## reaction RuCp2(g) + 20 O3(g) → Ru(s) + 10 CO2(g) + 5 H2(g) + 20 O2(g)
RPBE//rev-vdW-DF2 results
remark: this method missed its lab check, putting depositions too far uphill
ZPE-uncorrected reaction energy (electronic energies only): -69.62 eV
Gibbs reaction energy at 200 °C, all gases at 1 bar each: -79.29 eV
Gibbs reaction energy at 300 °C, all gases at 1 bar each: -81.22 eV
Gibbs reaction energy at 400 °C, all gases at 1 bar each: -83.11 eV